Calculations on RaNiO(O$_{2}$) (Cmc2$_{1}$, No. 36) with r2SCAN+U yield a largest atom-resolved magnetic moment of 1.53 Bohr magnetons, a magnetization of 0.00 T and a ferromagnetic stabilization energy relative to the lowest competing magnetic order of -355 meV per magnetic atom. Calculations on Li$_{3}$CaMgGe$_{4}$ (Amm2, No. 38) with r²SCAN yield a bandwidth of hyperbolic dispersion of 0.84 eV, a chroma in the L*a*b* color space of 9, a lightness L* of 88, an a* value of -2, a CIE 1976 colour parameter b* of 9 and a minimum plasma energy over polarizations of 1.84 eV.